Computed values

crystal & system & method & remark & result \\
\hline
P63mc InN containing 2.0×10²¹ cm⁻³ of Sn_In substitutional defects (6.25% of In sites) & periodic array of neutral dopants, at the undoped r2SCAN lattice, no spin-orbit coupling & HSE06 on r2SCAN geometries & this method missed its lab check & calculated bandgap shift upon doping, measured between the host-like band edges -0.263 eV \\
B-doped InAs (F-43m, 2.8×10²⁰ cm⁻³, 1.56% of In sites substituted) & periodic array of neutral dopants, at the undoped r2SCAN+rVV10 lattice, no spin-orbit coupling & TASK on r2SCAN geometries & the same calculation in HSE06 missed its lab check & calculated bandgap shift upon doping, measured between the host-like band edges -0.084 eV \\
GaAlAs$_{2}$ (space group P-4m2) in which Be replaces 6.25% of the Ga atoms (6.8×10²⁰ cm⁻³) & ordered alloy, periodic array of neutral dopants, at the undoped r2SCAN lattice, no spin-orbit coupling & r2SCAN meta-GGA & the same calculation in HSE06 missed its lab check & calculated bandgap shift upon doping, measured between the host-like band edges 0.023 eV \\
I-doped wurtzite CdSe (P6₃mc) with 6.25% of the Se sites replaced by I (1.1×10²¹ cm⁻³) & periodic array of neutral dopants, at the undoped r2SCAN+rVV10 lattice, no spin-orbit coupling & HSE06 on r2SCAN geometries & this method missed its lab check & calculated bandgap shift upon doping, measured between the host-like band edges -0.094 eV \\
GaAlAs$_{2}$ (space group P-4m2) in which Cd replaces 6.25% of the Ga atoms (6.8×10²⁰ cm⁻³) & ordered alloy, periodic array of neutral dopants, at the undoped r2SCAN lattice, no spin-orbit coupling & TASK on r2SCAN geometries & the same calculation in HSE06 missed its lab check & calculated bandgap shift upon doping, measured between the host-like band edges -0.053 eV \\
Br-doped ZnTe (F-43m, 5.6×10²⁰ cm⁻³, 3.12% of Te sites substituted) & periodic array of neutral dopants, at the undoped r2SCAN+rVV10 lattice, no spin-orbit coupling & TASK on r2SCAN geometries & the same calculation in HSE06 missed its lab check & calculated bandgap shift upon doping, measured between the host-like band edges -0.170 eV \\
GaAlAs2 (P-4m2) with O on 3.12% of the As sites (6.8×10²⁰ cm⁻³) & ordered alloy, periodic array of neutral dopants, at the undoped r2SCAN lattice, site symmetry m, no spin-orbit coupling & LAK on r2SCAN geometries & not checked against measurements; another form is close in energy, and other methods may prefer it; other states lie between the host-like edges & calculated bandgap shift upon doping, measured between the host-like band edges 0.055 eV \\
2H-WSe$_{2}$:Cl (P63/mmc, [Cl] = 5.0×10²⁰ cm⁻³, 1.56% of Se sites) & bulk layered crystal, periodic array of neutral dopants, at the undoped r2SCAN+rVV10 lattice, no spin-orbit coupling & TASK on r2SCAN+rVV10 geometries & the same calculation in HSE06 missed its lab check; its carriers are neither clearly free nor bound & calculated bandgap shift upon doping, measured between the host-like band edges -0.032 eV \\
P63mc AlN containing 1.3×10²¹ cm⁻³ of Si_Al substitutional defects (2.78% of Al sites) & periodic array of neutral dopants, at the undoped r2SCAN lattice, site symmetry m, no spin-orbit coupling & HSE06 on r2SCAN geometries & not checked against measurements; another form is close in energy, and other methods may prefer it; other states lie between the host-like edges & calculated bandgap shift upon doping, measured between the host-like band edges 0.011 eV; calculated lowest unoccupied minus highest occupied band energy in the doped supercell over the k-point set 0.908 eV \\
In2O3 (Ia-3) with I on 4.17% of the O sites (1.9×10²¹ cm⁻³) & periodic array of neutral dopants, at the undoped r2SCAN lattice, no spin-orbit coupling & TASK on r2SCAN geometries & the same calculation in HSE06 missed its lab check & calculated bandgap shift upon doping, measured between the host-like band edges -0.001 eV \\
Be-doped InSb (F-43m, 9.0×10²⁰ cm⁻³, 6.25% of In sites substituted) & periodic array of neutral dopants, at the undoped r2SCAN+rVV10 lattice, no spin-orbit coupling & TASK on r2SCAN geometries & the same calculation in HSE06 missed its lab check & calculated bandgap shift upon doping, measured between the host-like band edges 0.064 eV \\
SnO$_{2}$ (P42/mnm) doped on the Sn site at an atomic ratio P/(P + Sn) = 2.08% (5.7×10²⁰ cm⁻³) & periodic array of neutral dopants, at the undoped r2SCAN lattice, no spin-orbit coupling & TASK on r2SCAN geometries & the same calculation in HSE06 missed its lab check & calculated bandgap shift upon doping, measured between the host-like band edges -0.190 eV \\
GaSb (F-43m) with Te on 1.56% of the Sb sites (2.7×10²⁰ cm⁻³) & periodic array of neutral dopants, at the undoped r2SCAN+rVV10 lattice, no spin-orbit coupling & r2SCAN meta-GGA & the same calculation in HSE06 missed its lab check & calculated bandgap shift upon doping, measured between the host-like band edges -0.027 eV \\
Si-doped InSb (F-43m, 2.3×10²⁰ cm⁻³, 1.56% of In sites substituted) & periodic array of neutral dopants, at the undoped r2SCAN+rVV10 lattice, no spin-orbit coupling & r2SCAN meta-GGA & the same calculation in HSE06 missed its lab check & calculated bandgap shift upon doping, measured between the host-like band edges -0.071 eV \\
γ-InSe (R3m) with 3.12 % of the In atoms substituted by Si, i.e. 5.3×10²⁰ Si per cm³ & bulk layered crystal, periodic array of neutral dopants, site beside 3 Se and 1 In (in its layer's upper half, along z), at the undoped r2SCAN+rVV10 lattice, site symmetry 3m, no spin-orbit coupling & TASK on r2SCAN+rVV10 geometries & the same calculation in HSE06 missed its lab check; another form is close in energy, and other methods may prefer it & calculated bandgap shift upon doping, measured between the host-like band edges -0.057 eV \\
P4̅m2 InAlP$_{2}$ with Se at 6.8×10²⁰ cm⁻³ on 3.12% of P sites & ordered alloy, periodic array of neutral dopants, at the undoped r2SCAN lattice, no spin-orbit coupling & r2SCAN meta-GGA & the same calculation in HSE06 missed its lab check & calculated bandgap shift upon doping, measured between the host-like band edges 0.004 eV \\
rutile GeO$_{2}$:Nb (P42/mnm) with Nb_Ge on 4.17% of Ge sites, 1.5×10²¹ cm⁻³ & periodic array of neutral dopants, at the undoped r2SCAN lattice, no spin-orbit coupling & HSE06 on r2SCAN geometries & not checked against measurements; other states lie between the host-like edges & calculated bandgap shift upon doping, measured between the host-like band edges 0.224 eV; calculated lowest unoccupied minus highest occupied band energy in the doped supercell over the k-point set 1.395 eV \\
aluminum-doped Ga$_{2}$O$_{3}$ in the α (R-3c) phase (Al on 3.12% of Ga sites, 1.3×10²¹ Al atoms per cm³) & periodic array of neutral dopants, at the undoped r2SCAN lattice, no spin-orbit coupling & HSE06 on r2SCAN geometries & this method missed its lab check & calculated bandgap shift upon doping, measured between the host-like band edges 0.027 eV \\
Ca-doped InP (F-43m, 6.1×10²⁰ cm⁻³, 3.12% of In sites substituted) & periodic array of neutral dopants, at the undoped r2SCAN+rVV10 lattice, no spin-orbit coupling & TASK on r2SCAN geometries & the same calculation in HSE06 missed its lab check & calculated bandgap shift upon doping, measured between the host-like band edges 0.048 eV \\
3C-SiC (space group F-43m) doped with 1.5×10²¹ cm⁻³ Se occupying 3.12% of the C sites & periodic array of neutral dopants, at the undoped r2SCAN lattice, no spin-orbit coupling & r2SCAN meta-GGA & the same calculation in HSE06 missed its lab check & calculated bandgap shift upon doping, measured between the host-like band edges -0.106 eV \\
Zn2SnO4 (P4122) with Sb on 12.5% of the Sn sites (1.5×10²¹ cm⁻³) & periodic array of neutral dopants, at the undoped r2SCAN lattice, no spin-orbit coupling & TASK on r2SCAN geometries & the same calculation in HSE06 missed its lab check & calculated bandgap shift upon doping, measured between the host-like band edges -0.157 eV \\
MgZnO$_{2}$(Pmc21):Hf_Mg 6.25%, 1.3×10²¹ cm⁻³ & ordered alloy, periodic array of neutral dopants, at the undoped r2SCAN lattice, no spin-orbit coupling & r2SCAN meta-GGA & the same calculation in HSE06 missed its lab check & calculated bandgap shift upon doping, measured between the host-like band edges -0.078 eV \\
oxygen-doped 3C-SiC (F-43m) with [O_Si] = 7.6×10²⁰ cm⁻³ (1.56% of that sublattice) & periodic array of neutral dopants, at the undoped r2SCAN lattice, site symmetry mm2, no spin-orbit coupling & r2SCAN meta-GGA & not checked against measurements; other states lie between the host-like edges & calculated bandgap shift upon doping, measured between the host-like band edges 0.079 eV \\
MgZnO$_{2}$(Pmc21):Nb_Mg 6.25%, 1.3×10²¹ cm⁻³ & ordered alloy, periodic array of neutral dopants, at the undoped r2SCAN lattice, no spin-orbit coupling & LAK on r2SCAN geometries & the same calculation in HSE06 missed its lab check & calculated bandgap shift upon doping, measured between the host-like band edges 0.007 eV \\
AlSb (F-43m) with 6.25% of the Sb atoms replaced by C (1.1×10²¹ cm⁻³) & periodic array of neutral dopants, at the undoped r2SCAN+rVV10 lattice, no spin-orbit coupling & TASK on r2SCAN geometries & the same calculation in HSE06 missed its lab check & calculated bandgap shift upon doping, measured between the host-like band edges -0.167 eV \\
InGaZnO$_{4}$:B (R3m, 11.1% substitution on the Zn site, [B] = 1.4×10²¹ cm⁻³) & crystal with Ga and Zn in separate layers, periodic array of neutral dopants, at the undoped r2SCAN lattice, site symmetry m, no spin-orbit coupling & HSE06 on r2SCAN geometries & this method missed its lab check; another form is close in energy, and other methods may prefer it & calculated bandgap shift upon doping, measured between the host-like band edges -0.160 eV \\
BP (F-43m) with 3.12% of the P atoms replaced by O (1.3×10²¹ cm⁻³) & periodic array of neutral dopants, at the undoped r2SCAN lattice, site symmetry 3m, no spin-orbit coupling & LAK on r2SCAN geometries & not checked against measurements; other states lie between the host-like edges & calculated bandgap shift upon doping, measured between the host-like band edges 0.176 eV \\
SnO2 (P42/mnm) with Pb on 2.08% of the Sn sites (5.7×10²⁰ cm⁻³) & periodic array of neutral dopants, at the undoped r2SCAN lattice, no spin-orbit coupling & LAK on r2SCAN geometries & the same calculation in HSE06 missed its lab check & calculated bandgap shift upon doping, measured between the host-like band edges -0.075 eV \\
GaSb (F-43m) with Sn on 6.25% of the Ga sites (1.1×10²¹ cm⁻³) & periodic array of neutral dopants, at the undoped r2SCAN+rVV10 lattice, no spin-orbit coupling & r2SCAN meta-GGA & the same calculation in HSE06 missed its lab check & calculated bandgap shift upon doping, measured between the host-like band edges -0.018 eV \\
cubic SrTiO3 (Pm-3m) with W on 3.7% of the Ti sites (6.2×10²⁰ cm⁻³) & periodic array of neutral dopants, at the undoped r2SCAN lattice, no spin-orbit coupling & LAK on r2SCAN geometries & the same calculation in HSE06 missed its lab check & calculated bandgap shift upon doping, measured between the host-like band edges 0.026 eV \\
2H-WS2 (P63/mmc) with Se on 1% of the S sites (3.7×10²⁰ cm⁻³) & bulk layered crystal, periodic array of neutral dopants, at the undoped r2SCAN+rVV10 lattice, no spin-orbit coupling & TASK on r2SCAN+rVV10 geometries & the same calculation in HSE06 missed its lab check & calculated bandgap shift upon doping, measured between the host-like band edges -0.004 eV \\
MgZnO$_{2}$(Pmc21):Cl_O 3.12%, 1.3×10²¹ cm⁻³ & ordered alloy, periodic array of neutral dopants, site beside 2 Mg and 2 Zn, at the undoped r2SCAN lattice, site symmetry m, no spin-orbit coupling & LAK on r2SCAN geometries & the same calculation in HSE06 missed its lab check; another form is close in energy, and other methods may prefer it & calculated bandgap shift upon doping, measured between the host-like band edges 0.072 eV \\